Na2FeBr4 (space group Cmmm) (spins up-up-down) was studied in hybrid DFT (HSE06), where its computed energy band gap equals 3.72 eV.
Hf2 Mo1 O8 Ti1 (space group C2/m) was studied in DFT (PBEsol), where its magnetic moment equals 0.17 μB per atom.
Within mBJ, 2H delafossite copper gallium oxide (+2% [0001] uniaxial strain) is found to have a CBM effective mass of 0.55 m0.
Within DFT (PBEsol), K2FeRuO6 (space group R3m) (-1.5% uniaxial strain along [0001]) is found to have a V/N of 13.2 A^3/atom.
RuCo6Ni (space group P4/mmm) was studied in SevenNet-0 (machine-learned potential), where its arithmetic mean of the Voigt and Reuss shear moduli equals 51.89 GPa, its polycrystalline Young's modulus (Hill) equals 142.9 GPa, its elastic modulus C$_{11}$ equals 237.7 GPa, its elastic modulus C$_{12}$ equals 167.5 GPa, its elastic modulus C$_{13}$ equals 173.6 GPa and its elastic modulus C$_{33}$ equals 231.0 GPa.
Within SevenNet-0 (machine-learned potential), Cs3SeO4F (space group I4/mcm) is found to have a V/N of 23.7 A^3/atom.
Cr1 La1 Ru1 Si2 (space group I-4m2) was studied in DFT (PBEsol), where its average DOS within approximately ±0.2 eV of the Fermi level equals 0.510 states/eV per atom, its DOS spin polarization near E$_{F}$ equals 24.75 %, its largest on-site spin moment equals 2.195 Bohr magnetons, its MCA energy (positive for easy-axis anisotropy) equals -0.003 meV/atom, its K$_{MCA}$ (> 0 for an easy axis) equals -0.029 MJ/m³ and its orbital part of the moment on the most strongly magnetic element equals 0.010 Bohr magnetons.
Within PET-OMat-S (machine-learned potential), Au2 Co1 In2 (space group P-3m1) is found to have a V/N of 20.4 A^3/atom.
Al3 Cu5 (space group P3m1) was studied in DFT (PBEsol), where its arithmetic mean of the Voigt and Reuss shear moduli equals 41.74 GPa, its polycrystalline Young's modulus (Hill) equals 112.8 GPa, its elastic modulus C$_{11}$ equals 172.9 GPa, its elastic modulus C$_{12}$ equals 104.5 GPa, its elastic modulus C$_{13}$ equals 89.49 GPa and its elastic modulus C$_{33}$ equals 227.5 GPa.
Within DFT (r2SCAN), C6 Hf3 Si2 W1 (space group P3m1) is found to have a formation energy of -0.08 eV/atom.
Bi1 Pt16 Zr1 (space group C2/m) was studied in SOGGA11, where its V/N equals 15.8 A^3/atom.
Within WC, Ge3SeTe2 (space group Immm) (remark: doubtful: the gap is so narrow that the bands may be crossed or inverted) is found to have a computed energy band gap of 0.12 eV.
Pd1 U1 Zn4 (space group F-43m) was studied in SevenNet-l3i5 (machine-learned potential) (remark: without LO-TO splitting), where its highest phonon wavenumber at q = 0 (without LO–TO splitting) equals 276 cm^-1.
TiRh2Al5 (space group P2/m) was studied in DFT (PBEsol), where its formation energy equals -0.50 eV/atom.
Cd1 Te3 Zn2 (space group Cmc2$_{1}$) was studied in hybrid DFT (HSE06), where its formation energy equals -0.61 eV/atom.
N5 Sc4 Y1 (space group R-3m) was studied in r²SCAN+rVV10 (remark: doubtful: it includes the strain energy of another functional's geometry), where its formation energy equals -2.22 eV/atom.